Simulation summary

crystal, symmetry, case, functional, remark, result
rhombohedral Zn3In2Te6, R3, positive charge carriers (holes), HSE06+SOC, -, absolute Seebeck coefficient S(T = 300 K) at doping level N = 1e+18 cm⁻³ 464 μV K⁻¹; absolute Seebeck coefficient S(T = 300 K) at doping level N = 1e+19 cm⁻³ 274 μV K⁻¹; absolute Seebeck coefficient S(T = 300 K) at doping level N = 1e+20 cm⁻³ 110 μV K⁻¹; absolute Seebeck coefficient S(T = 300 K) at doping level N = 1e+21 cm⁻³ 28 μV K⁻¹
tetragonal Ag2CdGeS4, I-42m, CB electrons, HSE06+SOC, -, absolute Seebeck coefficient S(T = 300 K) at doping level N = 1e+18 cm⁻³ -280 μV K⁻¹; absolute Seebeck coefficient S(T = 300 K) at doping level N = 1e+19 cm⁻³ -111 μV K⁻¹; absolute Seebeck coefficient S(T = 300 K) at doping level N = 1e+20 cm⁻³ -30 μV K⁻¹
monoclinic NbSeBr3, P2/c, CB electrons, HSE06+SOC, -, absolute Seebeck coefficient S(T = 300 K) at doping level N = 1e+18 cm⁻³ -584 μV K⁻¹; absolute Seebeck coefficient S(T = 300 K) at doping level N = 1e+19 cm⁻³ -388 μV K⁻¹; absolute Seebeck coefficient S(T = 300 K) at doping level N = 1e+20 cm⁻³ -204 μV K⁻¹; absolute Seebeck coefficient S(T = 300 K) at doping level N = 1e+21 cm⁻³ -64 μV K⁻¹
monoclinic HfTi2Ni4As4, Pm, positive charge carriers (holes), HSE06+SOC, -, absolute Seebeck coefficient S(T = 300 K) at doping level N = 1e+18 cm⁻³ -3 μV K⁻¹; absolute Seebeck coefficient S(T = 300 K) at doping level N = 1e+19 cm⁻³ -2 μV K⁻¹; absolute Seebeck coefficient S(T = 300 K) at doping level N = 1e+20 cm⁻³ 3 μV K⁻¹; absolute Seebeck coefficient S(T = 300 K) at doping level N = 1e+21 cm⁻³ 25 μV K⁻¹
monoclinic BaRh2Si9, C2/c, CB electrons, r2SCAN+SOC, "The undoped crystal's own electrons and holes change the coefficient by 10 μV/K or more up to 10¹⁹ per cm³ at 300 K, up to 10²⁰ at 600 K and up to 10²⁰ at 900 K, and the second set's often at heavier doping and lower temperature too. Those values, of which some even have their sign reversed, hang on the gap, and on giving electrons and holes the same relaxation time. HSE06 gives these bands a gap of 0.33 eV", absolute Seebeck coefficient S(T = 300 K) at doping level N = 1e+18 cm⁻³ 54 μV K⁻¹; absolute Seebeck coefficient S(T = 300 K) at doping level N = 1e+19 cm⁻³ -247 μV K⁻¹; absolute Seebeck coefficient S(T = 300 K) at doping level N = 1e+20 cm⁻³ -133 μV K⁻¹; absolute Seebeck coefficient S(T = 300 K) at doping level N = 1e+21 cm⁻³ -21 μV K⁻¹
2H-SnS2, P-3m1, electrons, HSE06+SOC, -, absolute Seebeck coefficient S(T = 300 K) at doping level N = 1e+18 cm⁻³ -566 μV K⁻¹; absolute Seebeck coefficient S(T = 300 K) at doping level N = 1e+19 cm⁻³ -369 μV K⁻¹; absolute Seebeck coefficient S(T = 300 K) at doping level N = 1e+20 cm⁻³ -183 μV K⁻¹; absolute Seebeck coefficient S(T = 300 K) at doping level N = 1e+21 cm⁻³ -51 μV K⁻¹
orthorhombic RhPO4, Imma, positive charge carriers (holes), HSE06+SOC, -, absolute Seebeck coefficient S(T = 300 K) at doping level N = 1e+18 cm⁻³ 680 μV K⁻¹; absolute Seebeck coefficient S(T = 300 K) at doping level N = 1e+19 cm⁻³ 482 μV K⁻¹; absolute Seebeck coefficient S(T = 300 K) at doping level N = 1e+20 cm⁻³ 285 μV K⁻¹; absolute Seebeck coefficient S(T = 300 K) at doping level N = 1e+21 cm⁻³ 102 μV K⁻¹
monoclinic TeS2, C2, positive charge carriers (holes), r2SCAN+SOC, -, absolute Seebeck coefficient S(T = 300 K) at doping level N = 1e+18 cm⁻³ 545 μV K⁻¹; absolute Seebeck coefficient S(T = 300 K) at doping level N = 1e+19 cm⁻³ 349 μV K⁻¹; absolute Seebeck coefficient S(T = 300 K) at doping level N = 1e+20 cm⁻³ 167 μV K⁻¹; absolute Seebeck coefficient S(T = 300 K) at doping level N = 1e+21 cm⁻³ 41 μV K⁻¹
SrY2F8, C2/m, holes, HSE06+SOC, "The holes are so heavy that they may hop rather than move in bands, which the calculation assumes", absolute Seebeck coefficient S(T = 300 K) at doping level N = 1e+18 cm⁻³ 752 μV K⁻¹; absolute Seebeck coefficient S(T = 300 K) at doping level N = 1e+19 cm⁻³ 554 μV K⁻¹; absolute Seebeck coefficient S(T = 300 K) at doping level N = 1e+20 cm⁻³ 358 μV K⁻¹; absolute Seebeck coefficient S(T = 300 K) at doping level N = 1e+21 cm⁻³ 170 μV K⁻¹
tetragonal K2UO4, I4/mmm, positive charge carriers (holes), HSE06+SOC, -, absolute Seebeck coefficient S(T = 300 K) at doping level N = 1e+18 cm⁻³ 680 μV K⁻¹; absolute Seebeck coefficient S(T = 300 K) at doping level N = 1e+19 cm⁻³ 482 μV K⁻¹; absolute Seebeck coefficient S(T = 300 K) at doping level N = 1e+20 cm⁻³ 286 μV K⁻¹; absolute Seebeck coefficient S(T = 300 K) at doping level N = 1e+21 cm⁻³ 102 μV K⁻¹
triclinic Cd(N2H5)2(SO4)2, P-1, positive charge carriers (holes), r2SCAN+SOC, -, absolute Seebeck coefficient S(T = 300 K) at doping level N = 1e+18 cm⁻³ 676 μV K⁻¹; absolute Seebeck coefficient S(T = 300 K) at doping level N = 1e+19 cm⁻³ 478 μV K⁻¹; absolute Seebeck coefficient S(T = 300 K) at doping level N = 1e+20 cm⁻³ 283 μV K⁻¹; absolute Seebeck coefficient S(T = 300 K) at doping level N = 1e+21 cm⁻³ 117 μV K⁻¹
K2Mg(NH2)4, P21/c, electrons, r2SCAN+SOC, -, absolute Seebeck coefficient S(T = 300 K) at doping level N = 1e+18 cm⁻³ -395 μV K⁻¹; absolute Seebeck coefficient S(T = 300 K) at doping level N = 1e+19 cm⁻³ -205 μV K⁻¹; absolute Seebeck coefficient S(T = 300 K) at doping level N = 1e+20 cm⁻³ -66 μV K⁻¹